- Fe2AlSi [#123], Mn-for-Fe substitution, sublattice concentration 1/16: DFT (PBEsol) mean density of states in a window of roughly ±0.4 eV centred on EF 0.774 states/eV per atom, spin polarisation in the vicinity of the Fermi level -12.05 %, total magnetic moment per cell 3.558 Bohr magnetons, maximum site-projected spin moment 1.840 Bohr magnetons
- ordered CdS0.5Se0.5(110) slab [#141], film 5.9 angstroms in thickness: DFT (r2SCAN) mean density of states in a window of roughly ±0.2 eV centred on EF 0.255 states/eV per atom